Crystal	Method	Shortest Al–Cu bond length between adsorbate and surface [angstrom]	Shortest bond from adsorbate Al to surface Al [angstrom]	Shortest H–Al bond length between adsorbate and surface [angstrom]	Longest C–C bond in the adsorbed species [angstrom]	Largest Al-C bond length inside the adsorbate [angstrom]	Largest Al-H bond length inside the adsorbate [angstrom]
AlH2Cp adsorbed on Al/Cu-terminated η2-CuAl(001) (axes b < c < a)	rev-vdW-DF2	2.56	2.69	1.73	1.46	2.55	1.77